First-principles data

crystal  symmetry  case  method  formation energy from the elements [eV/atom]  experimental value
yttrium iron germanide YFe6Ge6  P6/mmm, no. 191  -  r²SCAN  -0.21  -
RaWO4  P4/nbm  no spin  r²SCAN  -2.78  -
KHfIO6  P4/nmm, no. 129  -  r²SCAN  -1.74  -
lithium plutonium oxide LiPuO3  P63/mmc, no. 194  -  r²SCAN  -2.73  -
Ni(CN)2  Cmcm, no. 63  -  r2SCAN+rVV10  0.30  Ni(CN)2 (phase not stated): formation enthalpy = 30.5 kcal/mol (298 K, precipitated)
P2O2I5Cl  P1, no. 1  -  optB86b-vdW  -0.56  -
lanthanum manganese ruthenium silicide La2Mn3RuSi4  C2/m, no. 12  -  r²SCAN  -0.69  -
AgSeS2  C2, no. 5  -  GGA-PBE  0.09  -
gallium aluminum telluride Ga2AlTe3  C2/m, no. 12  -  r2SCAN+rVV10  -0.43  -
potassium cobalt manganese sulfide K2CoMn2S4  Ibam, no. 72  -  r2SCAN+rVV10  -1.14  -
NaCoS2  Pna21  -  r2SCAN+rVV10  -0.68  -
LiCdBO3 (lithium cadmium borate)  P-1, no. 2  -  GGA-PBE  -1.96  -
barium nickel phosphide BaNi2P4  Cmce, no. 64  -  r²SCAN  -0.74  -
Li2ThF6  P321  -  PBE0  -3.73  -
CoMnO3(OH)  Pm, no. 6  -  r²SCAN  -1.54  -
orthorhombic erbium orthochromite  -  -  GGA-PBE  -2.82  -